Calculated properties

Task: estimate the PBE+D3(BJ) result for Se4TiZr in P2/m.
Answer: average layer spacing d_avg 5.911 Å

Q: What does PBE+D3(BJ) give for MoS3Se3W2 in Cm?
A: The average layer spacing d_avg is 6.234 Å.

Q: What does rVV10 give for S2SeSn2Te in Cm?
A: The average layer spacing d_avg is 6.115 Å.

Task: estimate the PBE+D3(BJ) result for S4SnZr in P2/m.
Answer: average layer spacing d_avg 5.729 Å